{"compound": "reduced-density amorphous InGaZnO₄ (ρ = 5.53 g cm⁻³)", "system": "O atom (bonded to 2 In and 1 Zn; 3.23 Å from the defect) at an O vacancy holding one H (charge +1; as H on metal; the missing O was bonded to 3 In and 1 Ga; nearest metals Ga at 1.9 Å, In at 2.5 Å, In at 2.5 Å, In at 2.6 Å and Ga at 3.3 Å)", "method": "LAK on r²SCAN geometries", "remark": "such values missed their lab check; a learned potential made the glass", "¹⁷O C_Q [MHz]": 4.52}